DFT results

We ran HISS on an As dangling bond (backed by two Ga) with S in place of the As near the interface of Al2O3 on As-terminated GaAs(001) (0.7 Å deep in GaAs, interface 1, top As-terminated GaAs(001)/Al₂O₃ interface) (remark: one site in one model; shallow levels aren't counted; the carrier is trapped on other atoms nearby) and found that its stable charge with the Fermi level at the VBM of GaAs is 1 e and its stable charge with the Fermi level at the CBM of GaAs is 0.00 e.

When a Ga vacancy near the interface of HfO2 on GaAs(110) (7.1 Å into the GaAs from interface 2, the lower (110) face of GaAs against HfO2, at a site bonded to 4 As) is calculated with hybrid DFT (HSE06) (remark: one site in one model; shallow levels aren't counted; the defect moves or rebonds away from this site), the stable charge with the Fermi level at the VBM of GaAs is 3 e and the stable charge with the Fermi level at the CBM of GaAs is -3 e.